DFT results

When trigonal Mg6S2Se3Te [P3m1] is calculated with MACE-MPA-0 (machine-learned potential), the bulk elastic modulus is 47 GPa.
When tetragonal LuSi2TaO8 [I-4m2] is calculated with DFT (LDA), the bulk elastic modulus is 239 GPa.
We ran EAM (force field) on PtAgPb [Imma] (remark: doubtful: it relaxed to a cell whose proportions differ from the given one's by over 8%) and found that its bulk elastic modulus is 82 GPa.
When trigonal Zn2HgSTe2 [P3m1] is calculated with DFT-PBE, the bulk elastic modulus is 43 GPa.